Simulation summary

We ran HSE06 on r²SCAN geometries on an In atom (bonded to 5 O at 2.09 to 2.18 Å) in amorphous mixed oxide of indium, gallium and zinc in the atomic proportions 5:1:6 (defect-free, quenched sample 1) (remark: such values missed their lab check, which had only other elements; a learned potential made the glass) and found that its ¹¹⁵In C_Q is 125 MHz.
When gaseous AlBr (name: aluminium monobromide) is calculated with binary-encounter-Bethe (BEB) theory on Hartree-Fock orbitals with an ωB97M-V threshold (remark: not checked against measurements), the electron-impact total ionization cross section (TICS) at 70 eV is 7.61 Å², the electron-impact total ionization cross section (TICS) at 100 eV is 6.88 Å², the electron-impact total ionization cross section (TICS) at 200 eV is 4.93 Å², the electron-impact total ionization cross section (TICS) at 500 eV is 2.67 Å² and the electron-impact total ionization cross section (TICS) at 1000 eV is 1.57 Å².
When interstitial F in amorphous In-Zn oxide (In:Zn = 2:1) (at a site where it rests at charge -1 as a fluoride ion, with F bonded to Zn at 2.01 Å, Zn at 2.08 Å, Zn at 2.29 Å, Fermi level at the conduction band minimum, against ½F2) is calculated with r²SCAN (remark: a learned potential made the glass; not checked against measurements; one site in one model), the ΔEf (charge -1) is -2.74 eV.
When the aqueous cleavage of the Si-O bond of SiH(OH)2-OSiH3 (a cluster model of hydrogen silsesquioxane) by HF with H3O⁺ (3 further explicit waters, etchant at 1 mol/L, its parts already together, associative path) is calculated with ωB97M-V/SMD//B3LYP-D4 (remark: this method missed its lab check), the in vacuo electronic energy contribution to the free energy of activation at 25 °C is -25.8 kJ/mol, the contribution of implicit solvation to the free energy of activation at 25 °C is 15.9 kJ/mol, the ZPE contribution to ΔG‡ at 25 °C is 14.4 kJ/mol, the thermal enthalpy part of the Gibbs energy barrier at 25 °C is -1.2 kJ/mol and the −TΔS contribution to ΔG‡ at 25 °C is 55.6 kJ/mol.
We ran PBE0-D3(BJ)//ωB97X-D3(BJ) on the gas-phase dissociative electron attachment e⁻ + SiH3(iPr-amd) → SiH3 + iPr-amd⁻ (iPr-amd: N,N'-diisopropylacetamidinato) (remark: not checked against measurements) and found that its 0 K thermochemical threshold energy is 1.93 eV.
When Ta-substituted β-Ga2O3 (C2/m, Ta on Ga sites, Ta/(Ta+Ga) = 4.17 at.%, 1.6×10²¹ cm⁻³) (periodic array of neutral dopants, site beside 6 O, at the undoped r2SCAN lattice, no spin-orbit coupling) is calculated with r²SCAN (remark: not checked against measurements), the impurity scattering potential for electrons (rms matrix element times cell volume) at q = 0.67 Å⁻¹ and 1.21 eV from the conduction band edge is 20 eV Å³.
We ran HSE06 on r²SCAN geometries on an O atom (bonded to 2 In and 1 Zn; 3.72 Å from the defect) at an O vacancy holding one H (charge +1; as H on metal; the missing O was bonded to 1 In, 1 Ga and 1 Zn; nearest metals Ga at 1.7 Å, Zn at 2.1 Å, In at 2.1 Å, In at 3.6 Å and In at 3.8 Å) in amorphous mixed oxide of indium, gallium and zinc in the atomic proportions 2:1:1 (remark: such values missed their lab check; a learned potential made the glass) and found that its C_Q(¹⁷O) is 5.14 MHz.
When an Al atom (bonded to 2 Cl and C, and to 3 Rh of the surface) of intact adsorbed AlMeCl2 on bare Rh(111) (coverage 1.01 per nm²) is calculated with r²SCAN ΔSCF on r²SCAN+rVV10 geometries (remark: not checked against measurements), the core-level Al 2p3/2 binding-energy shift (relative to Al bonded to C and 2 Cl in gaseous AlMeCl2, after adding the adsorbate-free surface's work function) is -2.97 eV, the initial-state part of the Al 2p3/2 shift (relative to Al bonded to C and 2 Cl in gaseous AlMeCl2, after adding the adsorbate-free surface's work function) is 0.01 eV and the final-state (screening) part of the Al 2p3/2 shift (relative to Al bonded to C and 2 Cl in gaseous AlMeCl2, after adding the adsorbate-free surface's work function) is -2.98 eV.
We ran PBE0-D3(BJ)//ωB97X-D3(BJ) on the splitting of a free GeCl(NH2) molecule into neutral Ge(NH2) and Cl fragments (remark: not checked against measurements) and found that its bond dissociation energy D_0 is 4.17 eV.
When the reaction of adsorbed Mo(NH3)F6 to form adsorbed Mo(NH2)(HF)F5 at the molybdenum/nitrogen-terminated (001) face of beta-phase Mo2N is calculated with rev-vdW-DF2 (remark: this method puts whole depositions too far uphill), the reaction energy at infinite separation of the adsorbed species is 0.83 eV.
We ran PBE0-D3(BJ)//ωB97X-D3(BJ) on the gas-phase dissociative ionization e⁻ + InMe2(iPr) → InMe2 + iPr⁺ + 2 e⁻ (remark: not checked against measurements) and found that its 0 K thermochemical threshold energy is 9.50 eV.
When the gas-phase reaction Al(CH3CH(CH3)O)(CH3)2 + B(OH)(OSiH3)2 → Al(OB(OSiH3)2)(CH3CH(CH3)O)(CH3) + CH4 (second reactant: a molecular model of boron's hydroxyl; surface modeled: silica) is calculated with PW6B95-D3(BJ)//ωB97X-D3(BJ) (remark: not checked against measurements; the new group bends back onto the metal, which a surface may not allow), the reaction enthalpy ΔHr (298 K) is -178.0 kJ/mol.
We ran HISS on a complex of added hydrogen and a trivalent silicon center (back-bonded to three C) near the interface in Al2O3-covered 4H-SiC(0001) (0.9 Å into the 4H-SiC from interface 1, the Si face, (0001), of 4H-SiC against Al2O3) (remark: one site in one model; a lower structure may be missing; the same calculation in HSE06 missed its lab check) and found that its reaction energy ΔE for passivation with H2 molecules as the atom reservoir (ΔE < 0 if exothermic, EF at midgap in 4H-SiC) is -1.57 eV.
We ran HSE06-D3(BJ)//r²SCAN+rVV10 on the reaction HfBr4* → Hf vacancy + HfBr4(g) at a top Hf atom (originally bonded to 6 F) on amorphous form of HfF4 (1.39 nm² cell) (remark: not checked against measurements; a state may be metastable; one site of one small amorphous model) and found that its ΔE_des of the etch product is 1.94 eV.
When O interstitial in amorphous Ga-Zn-O (Ga:Zn = 1:5) (at a site where it rests at charge 0 as a peroxide ion, with O bonded to Zn at 1.97 Å, Zn at 2.26 Å, Zn at 2.31 Å, Zn at 2.35 Å, and O bonded to Zn at 2.01 Å, Zn at 2.16 Å) is calculated with HSE06 (relaxed in HSE06) (remark: a learned potential made the glass; not checked against measurements, and a related check on crystals missed; one site in one model), the effective U parameter (correlation energy) is -0.58 eV.
When the gas-phase proton-transfer reaction SnCl2 + N2H4 → Sn(NH2NH)Cl + HCl is calculated with collision-limit rate theory on ωB97M-V//ωB97X-D3(BJ) (remark: this method missed its lab check on rates; no saddle was found, and the real rate may be far lower), the common logarithm of an upper bound on the second-order rate coefficient in cm³ molecule⁻¹ s⁻¹ at 100 °C in the infinite-pressure limit is -20.3, the common logarithm of an upper bound on the second-order rate coefficient in cm³ molecule⁻¹ s⁻¹ at 200 °C in the infinite-pressure limit is -18.1, the common logarithm of an upper bound on the second-order rate coefficient in cm³ molecule⁻¹ s⁻¹ at 300 °C in the infinite-pressure limit is -16.7 and the common logarithm of an upper bound on the second-order rate coefficient in cm³ molecule⁻¹ s⁻¹ at 400 °C in the infinite-pressure limit is -15.6.